Mg3 N4 Sr1 Ti1 in #88, V_N defect, site (0.08, 0.08, 0.69), multiplicity 16, Wyckoff letter f
functional: r2SCAN with HSE06 band edges
number of unpaired electrons per defect of charge +3: 0.00
number of unpaired electrons per defect of charge +2: 1
number of unpaired electrons per defect of charge +1: 0.00
number of unpaired electrons per defect of charge 0: 1
number of unpaired electrons per defect of charge -1: 0.00

Al2 As3 In1 in #9, As_Al defect, site at 0.0 0.42 1, multiplicity 4, Wyckoff letter a
functional: r2SCAN+rVV10 with HSE06 band edges
number of unpaired electrons per defect of charge +2: 0.00
number of unpaired electrons per defect of charge +1: 1
number of unpaired electrons per defect of charge 0: 0.00
number of unpaired electrons per defect of charge -1: 1

ordered Cd0.2Zn0.8O in #119, V_Cd defect
functional: r2SCAN with HSE06 band edges
remark: further charges may be stable
number of unpaired electrons per defect of charge +2: 0.00
number of unpaired electrons per defect of charge 0: 0.00
number of unpaired electrons per defect of charge -1: 1
number of unpaired electrons per defect of charge -2: 0.00

N6 O1 P4 in #58, C_N defect, Wyckoff position 4g (0.1, 0.14, 0)
functional: r2SCAN with HSE06 band edges
remark: further charges may be stable
number of unpaired electrons per defect of charge 0: 1
number of unpaired electrons per defect of charge -1: 0.00